{"compound": "tetragonal GeO2 (101) grown on Ca2SnO4 (111)", "method": "r2SCAN+rVV10 with HSE06 band edges", "valence offset (film less substrate) [eV]": -0.145, "conduction offset (film less substrate) [eV]": -0.870}
{"compound": "Ta4CuNa3O12(001) surface", "space_group": "P-4m2", "method": "DFT-r2SCAN", "surface energy [J/m²]": 1.2}
{"compound": "P4/nmm BiOCl(001) on R-3m CdCN2(01-12)", "method": "r2SCAN+rVV10 with HSE06 band edges", "valence offset (film less substrate) [eV]": -2.70, "conduction offset (film less substrate) [eV]": -2.94}
{"compound": "MgO (100) grown on HoN (100)", "method": "r2SCAN+rVV10 with HSE06 band edges", "remark": "4f levels left out", "valence offset (film less substrate) [eV]": -3.08, "conduction offset (film less substrate) [eV]": 2.78}
{"compound": "P63/mmc Co(10-10) on F-43m BeTe(110)", "method": "r2SCAN+rVV10 with HSE06 band edges", "remark": "this method failed a lab check: a barrier's change between two metals on one substrate", "electron barrier [eV]": 1.26, "hole barrier [eV]": 1.13}
{"compound": "ZrS3 (001) grown on GaAs (110)", "method": "r2SCAN+rVV10 with HSE06 band edges", "valence offset (film less substrate) [eV]": -1.23, "conduction offset (film less substrate) [eV]": -0.569}
{"compound": "P63/mmc K3Bi(10-10) on I-42m Cu2HgSiTe4(103)", "method": "r2SCAN+rVV10", "work of separation [J/m²]": 0.695, "shortest distance across [Å]": 2.64, "interface dipole [eV]": -2.02}
{"compound": "NaCl (100) grown on TiO2 (100) (P42/mnm)", "method": "r2SCAN+rVV10 with HSE06 band edges", "valence offset (film less substrate) [eV]": -0.165, "conduction offset (film less substrate) [eV]": 3.15}